[r2SCAN meta-GGA] cubic Nb2MoCo in Fm-3m, No. 225: θ_D^el = 408.5 K
[TASK] KRhF6 in R-3m, (11-20) surface, 7.5 Å film: average DOS within approximately ±0.2 eV of the Fermi level = 0.854 states/eV per atom, degree of spin polarisation around E_F = -100 %, highest spin magnetic moment among all atomic sites = 1.287 μB
[GW (G₀W₀@r2SCAN)] monoclinic ordered Mg0.4Cd0.6S0.6Se0.4 in Cm, No. 8: theoretical largest energy gap near the Fermi level = 2.086 eV, theoretical electronic gap between occupied and empty levels = 2.086 eV
[r2SCAN+SOC] rhombohedral Hf6InN in R-3, No. 148, As at the N position (As_{N}), 1 out of 4: average DOS within approximately ±0.4 eV of the Fermi level = 0.780 states/eV per atom
[r2SCAN meta-GGA] CaSc2In3 in P4/mmm, (110) surface, 10.1 Å film: E_surf = 0.82 J m-2
[DFT-LDA] trigonal ordered AlAs0.5Sb0.5 in P3m1, No. 156 (remark: doubtful: it includes the strain energy of another functional's geometry): heat of formation = -0.26 eV atom⁻¹
[r2SCAN meta-GGA] orthorhombic Ag2S3 in Fdd2, No. 43: volume = 23.6 Å³ per atom
[r2SCAN+D3(BJ)] ZrPtS2Se2 in P-3m1, Bi substituting for Se, 1 in 8: unit cell dimension a = 3.692 Å, unit-cell edge length c = 11.48 Å, ⟨d⟩ from the doped site to its 3 NNs = 2.733 Å, ΔV/V (per-atom volumes) = 1.131 %